Computed values

Crystal	Space group	Functional	Result
tetragonal Ga2AsSe4	P4/nnc	r2SCAN+rVV10	energy above hull 43 meV/atom; cohesive energy 3.33 eV/atom; density 5.06 g/cm³
orthorhombic LaAuIn2	Cmcm	r2SCAN	permittivity at 633 nm (ε1) -1.3; permittivity at 633 nm (ε2) 27
triclinic CsPb2AlCl8	P-1	r2SCAN+rVV10	field gradient Vzz (Cs) 4.14 ×10²¹ V/m²; field gradient's asymmetry (Cs) 0.63; quadrupole coupling size (Cs) 0.344 MHz; highest NQR line (Cs) 0.071 MHz; field gradient Vzz (Pb) -14.1 ×10²¹ V/m²; field gradient's asymmetry (Pb) 0.97
triclinic C17H18N4S	P-1	r2SCAN+rVV10	hole mass (at 15° from [1−1−1]) 7.8 m_e; hole mass (at 30° from [110]) 18 m_e; hole mass (at 6° from [1−11]) 29 m_e
hexagonal Zr3NiRhPtAl3	P-6	r2SCAN	bulk modulus 158 GPa
Ni6CuSn	P-6m2	r2SCAN	log moment slope with log volume 1.96; hydrostatic bulk modulus 186 GPa
monoclinic CsRbTl2Br4	P2/m	r2SCAN+rVV10 shifted to the HSE06 gap	refractive index at long wavelengths 1.86; electronic permittivity 3.47; refractive index at 589 nm 1.92; birefringence at long wavelengths 0.017; birefringence at 589 nm 0.020; Abbe number 22
tetragonal LaMg2GaSn	I4mm	r2SCAN	nearest neighbours (Ga–Sn) 2.66 Å; nearest neighbours (Mg–Ga) 2.74 Å; nearest neighbours (La–Sn) 3.45 Å
cubic MgCoRhAl	F-43m	r2SCAN	states at the Fermi level 0.27 per eV per atom
tetragonal Pd2InGa	P4/mmm	r2SCAN	states at the Fermi level per eV per atom of its element (Pd 4d) 0.23; states at the Fermi level per eV per atom of its element (In 5s) 0.15; states at the Fermi level per eV per atom of its element (In 5p) 0.30; states at the Fermi level per eV per atom of its element (Ga 4s) 0.14; states at the Fermi level per eV per atom of its element (Ga 4p) 0.27
monoclinic Rb2AgF3	C2/c	r2SCAN	formation energy -2.26 eV per atom
triclinic C22H14N8O14	P-1	r2SCAN+rVV10	volume 9.7 Å³ per atom
rhombohedral PdPt4Zn2	R-3m	r2SCAN	width of hyperbolic range 0.00 eV; mean interband ε2 from 800 to 2500 nm 40
PuBrF2	Cmcm	r2SCAN	nearest neighbours (Pu–F) 2.41 Å; nearest neighbours (Pu–Br) 3.00 Å
hexagonal CaIr2Ga9	P6/mmm	r2SCAN	interband ε2 (0.5 eV) 14; interband ε2 (0.75 eV) 15; interband ε2 (1 eV) 18; interband ε2 (1.25 eV) 22; interband ε2 (1.5 eV) 24; interband ε2 (2 eV) 36
SrBi2S4	R-3m	r2SCAN shifted to the HSE06 gap+SOC	theoretical onset above band gap 0.10 eV; onset of direct absorption at 10 per μm 2.06 eV; direct absorption at 589 nm 13 per μm; efficiency of an ideal solar cell 0.5 μm thick by direct absorption 29.5 %
orthorhombic La3CrSe6	Pnnm	r2SCAN+rVV10	mean electron effective mass 0.53 electron masses
tetragonal LaTaNbGe2	I-4m2	r2SCAN	nearest neighbours (Ge–Ge) 2.64 Å; nearest neighbours (Nb–Ge) 2.70 Å; nearest neighbours (Ta–Ge) 2.70 Å; nearest neighbours (La–Ge) 3.20 Å
tetragonal Ca4PdAu	P4/mmm	r2SCAN	width of hyperbolic range 0.00 eV; mean interband ε2 from 800 to 2500 nm 29
Ta3O2	Aem2	r2SCAN	resistivity times mean free path along worst axis 247 ×10⁻¹⁶ Ω m²
Cs2Th(PO4)2	I41/amd	r2SCAN	volume 17.7 Å³ per atom
monoclinic C13H19NO4S	P2_1	r2SCAN+rVV10	field gradient Vzz (N) -11.8 ×10²¹ V/m²; field gradient's asymmetry (N) 0.17; quadrupole coupling size (N) 5.85 MHz; highest NQR line (N) 4.64 MHz; field gradient Vzz (S) 4.62 ×10²¹ V/m²; field gradient's asymmetry (S) 0.44
monoclinic Tl3CrPu2Se6	C2/m	r2SCAN+rVV10	nearest neighbours (Cr–Se) 2.61 Å; nearest neighbours (Pu–Se) 2.89 Å; nearest neighbours (Tl–Se) 3.23 Å
tetragonal RbK3Te2	P-4m2	HSE06	theoretical least direct gap 2.93 eV; theoretical band gap with spin-orbit coupling 2.69 eV; theoretical least direct gap with spin-orbit coupling 2.72 eV